Calculated properties

La2Sc2Bi2P [I4/mmm], neutral P-on-Bi antisite, 35-atom cell, from the pure elements by r2SCAN → E$_f$ 0.04 eV
ZrPd$_6$Si$_4$ [P$\bar{6}$m2], cadmium substitutional on palladium (11-fold site), sublattice concentration 1/36 by r2SCAN → cell length a 7.128 Å, unit cell dimension c 3.745 Å, average distance from the impurity site to the 11 nearest atoms 2.772 Å, volume change per atom 0.775 %
Co4PtNi3 [R3m], (11-20) surface, 5.1 Å film by PBEsol → surface energy 2.53 J m-2
half-Heusler YbPdBi, (110) surface, 9.4-Å-thick slab by PBEsol → surface energy 0.95 J m-2
MgScNi [P4/mmm], (110) surface, 6.7-Å-thick slab by LDA → DOS near E$_F$ (about ±0.2 eV) 0.690 states/eV per atom
AuBiO2 [P21/m], (110) surface, 9.2 Å film by PBEsol → surface energy 0.83 J m-2
Cu3Au-type PtCu$_3$, rhodium substitutional on platinum, sublattice concentration 1/8 by vdW-DF2 (remark: doubtful: it includes the strain energy of another functional's geometry) → substitution energy E$_{sub}$ 0.70 eV
BeGeSb$_2$ [I$\bar{4}$2d] by r²SCAN+D3(BJ) → calculated E$_g$^dir 0.587 eV
Cr$_2$AlInSe$_6$ [Cm] by r²SCAN+rVV10 → ρ 5.157 g/cm^3, mean nearest-neighbor separation 2.481 Å, cell length a 19.18 Å, length of lattice vector b 3.845 Å, unit cell dimension c 6.286 Å, lattice angle β of the conventional cell 91.26 degrees
ScNi$_3$B$_2$ [Imma], neutral nickel vacancy (4-fold site), 36-atom supercell, referenced to the pure elements by HSE06 (remark: doubtful: it includes the strain energy of another functional's geometry) → E$_f$ 2.49 eV
CsCl-type FeAl, iridium substitutional on iron, sublattice concentration 1/16 by rMS-RPBEl (remark: doubtful) → DOS near E$_F$ (about ±0.4 eV) 0.691 states/eV per atom, spin polarisation in the vicinity of the Fermi level -39.23 %, total magnetization of the cell 8.881 μB, largest single-site spin moment (m$_{max}$) 1.752 μB
Tl$_2$CuAsO$_4$ [P2$_1$] by evGW0@r²SCAN → calculated largest spacing between adjacent energy levels near the Fermi level 3.276 eV, calculated energy gap between occupied and unoccupied states 3.276 eV
NiTl$_2$OsO$_6$ [Fm$\bar{3}$m], chromium substitutional on nickel, sublattice concentration 1/4 by r²SCAN+rVV10 (remark: not the ground state) → largest single-site spin moment (m$_{max}$) 2.462 μB
ordered Ga$_{0.25}$Al$_{0.75}$Sb [I$\bar{4}$2m] by HSE06 → calculated largest spacing between adjacent energy levels near the Fermi level 1.472 eV, calculated energy gap between occupied and unoccupied states 1.472 eV
Mg$_2$Au$_3$Ag$_4$ [C2/m] by PBEsol → atomic volume 16.9 Å^3/atom
KLiSO$_4$ [P6$_3$], neutral lithium vacancy, supercell of 42 atoms by LDA → total magnetization of the cell 1 μB, largest single-site spin moment (m$_{max}$) 0.080 μB
TiCo2NiSi2 [P21/m] by r2SCAN → cell length a 5.621 Å, length of lattice vector b 3.623 Å, unit cell dimension c 6.912 Å, ρ 6.622 g/cm^3, mean nearest-neighbor separation 2.312 Å, lattice angle β of the conventional cell 91.30 degrees
Ga2Al4P5As [Cm], Pb substituting for Al (site 3 of 4), 1 in 12 by LDA (remark: doubtful: it includes the strain energy of another functional's geometry) → substitution energy E$_{sub}$ 2.52 eV
In$_2$Se [Cmcm], (001) surface, 12.0-Å-thick slab by r2SCAN → mean nearest-neighbor separation 2.857 Å, slab thickness between the outermost nuclei 9.707 Å, minimum nearest-neighbour distance 2.820 Å
Sr2Au4ZnSi3 [C222], Ge substituting for Si (5-fold site), 1 in 9 by r2SCAN → cell length a 6.252 Å, length of lattice vector b 6.284 Å, unit cell dimension c 10.30 Å, average distance from the impurity site to the 5 nearest atoms 2.681 Å, volume change per atom 0.697 %
VW$_3$CN$_3$ [P3m1], neutral tungsten vacancy (site 1 of 3), supercell of 32 atoms by PBEsol+DMFT → largest local d moment surviving at long times in the paramagnet 0.139 μB, maximum equal-time d-shell moment 1.708 μB
Ta$_4$Nb$_4$AsP$_7$ [Cm], neutral tantalum-on-niobium antisite (site 3 of 4), 32-atom supercell, referenced to the pure elements by PBEsol → E$_f$ 0.15 eV
Ta$_8$Nb$_5$ [P$\bar{1}$] by r2SCAN → formation energy per atom 0.00 eV atom⁻¹
MoWPt$_4$Si$_6$ [Pm] by PBEsol → atomic volume 14.6 Å^3/atom